Simulation summary

rev-vdW-DF2 run on α-cristobalite SiO2(101) with 4.9 single silanols per nm², band of the rock of CH3 bonded to C (mixed with the rock of CH2 bonded to C and N; N-C stretch of CH2 bonded to C and N; the highest in wavenumber of 7 such; one mode per cell) at the reacting site after the step O-H* + Hf(NEt2)4 → O-Hf(NEt2)3* + HNEt2, 1.6 nm² cell (remark: such values missed their lab check in r2SCAN+rVV10; the product may have lower forms) finished: ν̃_harm = 1175 cm-1